First-principles data

| compound | symmetry | system | method | remark | result |
|---|---|---|---|---|---|
| praseodymium borate (PrBO3) | Pnma, #62 | praseodymium vacancy defect | r2SCAN with HSE06 band edges | further charges may be stable | number of unpaired electrons outside 4f shells in charge state +1 0.00; number of unpaired electrons outside 4f shells in charge state -2 1; number of unpaired electrons outside 4f shells in charge state -3 0.00 |
| ZrTa4Nb5 | P4/mmm | (001) surface, ending in Zr over Nb | DFT-r2SCAN | - | work function Φ 3.35 eV |
| CsOH·2H2O(110) surface | Pca2_1, #29 | 2 H (out of OH2) termination above OH3 (out of O2H4), a half-occupied layer of H, OH (out of O2H4), O (out of OH2) and OH, from the bulk band edges | DFT-HSE06 | - | ionisation energy 6.51 eV |
| m-hafnium oxide | - | pair made of a carbon-for-oxygen substitution and interstitial hydrogen | DFT-HSE06 | - | defect magnetic moment μ in the q = +3 state 0 μB; defect magnetic moment μ in the q = +1 state 0 μB; defect magnetic moment μ in the q = -1 state 0 μB; defect magnetic moment μ in the q = -3 state 0 μB |
| K2TiF5(010) surface | Pnma, #62 | a half-occupied layer of K2F termination above F | r2SCAN+U | - | vertical relaxation of surface fluorine (negative towards the centre of the slab) -0.05 Å |
| ScB2C2 | Pbam | (100) surface, ending in C over C, ScB and B | DFT-r2SCAN | - | vertical relaxation of surface carbon (negative towards the centre of the slab) -1.25 Å |
| Mo3Te4 | R-3 | (10-11) surface, ending in Te over Te and Mo | DFT-r2SCAN | - | work function Φ 5.07 eV |
| La5Bi3(10-11) surface | P6_3/mcm, #193 | Bi termination above La | r2SCAN+rVV10 | - | work function Φ 3.04 eV |